DFT results

[DFT (r2SCAN)] CaNi2Zn3 (P6/mmm, No. 191), hydrogen in an interstitial position (H_i): binding energy E_b of one inserted H atom = 0.18 eV, volume change on inserting one H atom = 2.5 Å^3, change in total magnetization of the cell upon insertion of one H atom = 0.00 Bohr magnetons
[DFT (r2SCAN)] HfTi2N4 (Cmcm), interstitial H: binding energy E_b of one inserted H atom = 0.38 eV, volume change on inserting one H atom = 2.4 Å^3, change in total magnetization of the cell upon insertion of one H atom = 0.00 Bohr magnetons
[DFT (r2SCAN)] TbNi4B (P6/mmm), interstitial H (remark: 4f moments left out): binding energy E_b of one inserted H atom = 0.20 eV, volume change on inserting one H atom = 2.8 Å^3, change in total magnetization of the cell upon insertion of one H atom = 0.00 Bohr magnetons
[r²SCAN+rVV10] BiLa2N (P4/nmm, No. 129), hydrogen in an interstitial position (H_i): binding energy E_b of one inserted H atom = -0.01 eV, volume change on inserting one H atom = 3.7 Å^3, change in total magnetization of the cell upon insertion of one H atom = 0.00 Bohr magnetons
[DFT (r2SCAN)] orthorhombic B3Ni4, hydrogen in an interstitial position (H_i): binding energy E_b of one inserted H atom = -1.10 eV, volume change on inserting one H atom = 3.2 Å^3, change in total magnetization of the cell upon insertion of one H atom = 0.00 Bohr magnetons
[r²SCAN+rVV10] CdSeTe4Zn4 (Imm2, No. 44), hydrogen in an interstitial position (H_i): binding energy E_b of one inserted H atom = -1.95 eV, volume change on inserting one H atom = 13.8 Å^3, change in total magnetization of the cell upon insertion of one H atom = 1 Bohr magnetons
[DFT (r2SCAN)] AlCTa3 (Cmcm, No. 63), hydrogen in an interstitial position (H_i): binding energy E_b of one inserted H atom = 0.11 eV, volume change on inserting one H atom = 1.6 Å^3, change in total magnetization of the cell upon insertion of one H atom = 0.00 Bohr magnetons
[DFT (r2SCAN)] BaZnIn (Pnma), interstitial H: binding energy E_b of one inserted H atom = 0.31 eV, volume change on inserting one H atom = 7.0 Å^3, change in total magnetization of the cell upon insertion of one H atom = 0.00 Bohr magnetons